compound & space group & functional & result \\
\hline
MnCaTeO6 & P-31c, no. 163 & r2SCAN+U & ratio of bulk to shear moduli (K/G) 1.90; longitudinal wave velocity 6.47 km s⁻¹; transverse sound velocity 3.59 km s⁻¹; average acoustic velocity 4.00 km s⁻¹; ΘD 515 K; minimum lattice thermal conductivity 1.4 W/m-K \\
PtRhNiHf & Pmmm, no. 47 & r2SCAN & shortest Hf–Rh bond length 2.70 angstrom; shortest Ni–Pt bond length 2.70 angstrom \\
Ba2GdCl7 & P21/c & r2SCAN+rVV10 & elastic tensor component C11 44.6 GPa; elastic tensor component C12 26.3 GPa; elastic tensor component C13 22.9 GPa; elastic tensor component C22 63.3 GPa; elastic tensor component C23 32.3 GPa; elastic tensor component C33 62.1 GPa \\
Li2RbBN2 & I4/mmm, no. 139 & r2SCAN & energy separation between the two highest valence bands 0.00 eV \\
Sn2LaS4 & Cmcm, no. 63 & r2SCAN+rVV10 & La 5d orbital occupancy per atom 1.7; La 4f orbital occupancy per atom 0.2; occupied La 4f band centre relative to EF -2.35 eV; Sn 5s orbital occupancy per atom 1.7; occupied Sn 5s band centre relative to EF -5.94 eV; Sn 5p orbital occupancy per atom 1.7 \\
Pd6Ba2BP & R-3m, no. 166 & r2SCAN & real part of the dielectric function at 633 nm -0.14; Im(ε) at 633 nm 18 \\
Zn4Cu3Pd & I4/mmm, no. 139 & r2SCAN & volume-specific absorption cross-section σ_abs/V of a small sphere in H₂O (400–700 nm) 29 μm²/μm³; volume-specific absorption cross-section σ_abs/V of a small sphere in H₂O (700–1350 nm) 0.86 μm²/μm³ \\
Cr2As & P-62m, no. 189 & r2SCAN & Cr 3d orbital occupancy per atom 5.1; occupied Cr 3d band centre relative to EF -2.04 eV; As 4s orbital occupancy per atom 1.5; occupied As 4s band centre relative to EF -12.18 eV; As 4p orbital occupancy per atom 4.0; occupied As 4p band centre relative to EF -4.38 eV \\
Zn3V3N & Fd-3m, no. 227 & r2SCAN & unscreened free-carrier plasma energy ħω_p 1.99 eV; lowest-energy plasmon 16.00 eV; solar absorptance of an opaque sample 43 %; daylight transmittance of a 10 nm film 24 %; interband ε2 averaged over 800–2500 nm 43 \\
InMgGe & P-62m, no. 189 & r2SCAN & DOS(EF) 0.30 per eV per atom \\
ZnPt4Gd2Si3 & P-4m2, no. 115 & r2SCAN & shortest Pt–Si bond length 2.35 angstrom; shortest Pt–Zn bond length 2.49 angstrom; shortest Gd–Pt bond length 3.17 angstrom \\
UK3I2Br6 & C2/m, no. 12 & r2SCAN+U & average Bader charge of K 0.86 e; average Bader charge of U 2.30 e; average Bader charge of I -0.78 e; average Bader charge of Br -0.55 e \\
monoclinic Li2FeS2O8 & - & r2SCAN+U shifted to the HSE06 gap & long-wavelength index of refraction 1.60; high-frequency relative permittivity 2.57; real refractive index (589 nm) 1.62; long-wavelength birefringence 0.008; birefringence (λ = 589 nm) 0.008; Abbe number 66 \\
ScZr4Rh & C2/m & r2SCAN & cell volume per atom 21 Å³ per atom \\
KFe4P3O12 & P21/c, no. 14 & r2SCAN+U & electron band mass 21.00 m_0 \\
GaCo4CuS8 & F-43m, no. 216 & r2SCAN & ratio of bulk to shear moduli (K/G) 1.82; longitudinal wave velocity 6.57 km s⁻¹; transverse sound velocity 3.70 km s⁻¹; average acoustic velocity 4.12 km s⁻¹; ΘD 492 K; minimum lattice thermal conductivity 1.3 W/m-K \\